Task: estimate the LDA result for Cu₃S₄ (#227) (remark: doubtful: it includes the strain energy of another functional's geometry).
Answer: formation energy -0.17 eV per atom